Simulation summary

Al₂Nb₃Ti₃C₄ (P3m1, #156); PET-OMAD-S (machine-learned potential); energy of formation: -0.73 eV per atom
ReTaS₄ (Pm, #6), atomically thin sheet, 2-layer; HSEsol (remark: doubtful); ionization potential: 5.82 eV
SbN, atomically thin sheet; HSE06; electron affinity: 2.82 eV
CuNiO₄ (110) (Imma, #74), 7.9 Å thick film; r2SCAN (remark: doubtful); ionization potential: 6.66 eV
AlNiPdMn (110) (P4mm, #99), 8.3 Å thick film; PBE; density of states within about 0.2 eV of the Fermi level: 0.470 states/eV per atom; spin polarisation near the Fermi level: -8.12 %; largest spin moment on one atom: 3.875 μB
Mo2S3Se (C2/m), sheet, 2 layers; LDA; electron affinity: 4.51 eV
ordered Mg₀.₅Zn₁.₅SnS₁.₅Se₁.₅ (P31m, #157); PBE+D3(BJ) (remark: doubtful: the cell and its end members may not have kept one structure); energy of mixing from MgZnSSe and SnZnSSe in the P3m1 structure: 53.84 meV/atom
AgCo₃ (Pmmn, #59); EAM (force field); shear modulus (Hill average): 44.46 GPa; Young's modulus (Hill average): 122.0 GPa
rhombohedral SnCdO₃ (11-20), 5.5 Å thick film; PBE (remark: doubtful: it includes the strain energy of another functional's geometry); surface energy: 0.97 J/m²
Ge₃C (11-20) (R3m, #160), 7.2 Å thick film; r2SCAN; ionization potential: 4.41 eV
ordered CrCl₁.₅Br₁.₅ (R3, #146); MS2; net moment: 0.75 μB per atom
Mg₂Ca₂OF₆ (Pmmn, #59); PBEsol; energy of formation: -3.53 eV per atom
Ni₂SbTe₂ (P6₃/mmc, #194), atomically thin sheet, 2-layer; LDA; work function: 4.78 eV
In₂Sc₂YN₅ (010) (Imm2, #44), 4.6 Å thick film; LDA; surface energy: 1.10 J/m²
fluorite-type NiSi₂ (110), 9.5 Å thick film; PBEsol; work function: 4.83 eV [experiment: NiSi2 (Fm-3m): work function 5.03 eV]
ZnLaSbO (100) (P4/nmm, #129), 4.2 Å thick film; r2SCAN; mean distance to the nearest neighbour: 2.419 Å; distance between the film's outermost nuclei: 3.250 Å; shortest distance between two atoms: 2.235 Å
VWO₄ (010) (Cmmm, #65), 6.9 Å thick film; PBE; density of states within about 0.2 eV of the Fermi level: 0.519 states/eV per atom; spin polarisation near the Fermi level: 33.41 %; largest spin moment on one atom: 1.720 μB
ScAlN2 (Pna21), (010) surface, 10.3 Å film; LDA; electron affinity: 2.01 eV
cubic CdTe (110), 4.7 Å thick film; PBE; ionization potential: 5.42 eV [experiment: ionisation energy 5.78 eV ((110) face, photothreshold)]
ordered GaAs₀.₂₅P₀.₇₅ (P-43m, #215); GFN1-xTB (tight binding); bulk modulus: 67 GPa
SnRbCsI₆ (F-43m, #216), Rb_Cs⁰, relative to the pure elements, supercell of 36 atoms; PBE (remark: doubtful: it includes the strain energy of another functional's geometry); defect formation energy: 0.33 eV
Cu₂SrO₃ (100) (Pmmn, #59), 7.9 Å thick film; PBE+D3; electron affinity: 4.23 eV
Sn₃TiS₇Se, atomically thin sheet; SCAN; electron affinity: 6.00 eV
ordered Mg₀.₇₅Cd₀.₂₅Cu₂ (P-4m2, #115); PBEsol; energy of formation: -0.11 eV per atom
Ag3Cu5O4 (Pm); PBE; calculated widest gap near the Fermi level: 0.347 eV; calculated gap between filled and empty levels: 0.347 eV
CuCoAl2 (P4/mmm), (110) surface, 4.0 Å film; MACE-MPA-0 (machine-learned potential); surface energy: 1.55 J/m²
FeMnV₂ (P4/mmm, #123); r2SCAN (remark: doubtful); density of states within about 0.4 eV of the Fermi level: 0.533 states/eV per atom; spin polarisation near the Fermi level: 25.96 %; largest spin moment on one atom: 2.962 μB
Nb₃Hf₂ (Fmmm, #69); PET-MAD-S 1.6 (machine-learned potential); lowest optical phonon at the zone centre (negative if imaginary): -49.11 cm⁻¹
orthorhombic tridymite (SiO₂) (C222₁, #20), (110) face, 13.2 Å thick film; HSE06@PBE; ionization potential: 7.86 eV [experiment: SiO2 (amorphous): ionisation energy 9.4 eV]
Sb₂Se₃ (Pnma, #62), atomically thin sheet, 2-layer; PBE+D3(BJ); calculated smallest direct gap: 0.887 eV [experiment: bulk Sb2Se3 (orthorhombic, Pnma): smallest direct gap 1.17 eV (298 K)]
CuO (P42/mmc), (101) surface, 5.1 Å film; PBEsol; density of states within about 0.2 eV of the Fermi level: 0.654 states/eV per atom
ZnCo₂Fe (110) (P4/mmm, #123), 6.1 Å thick film; PET-OMat-S (machine-learned potential); surface energy: 2.03 J/m²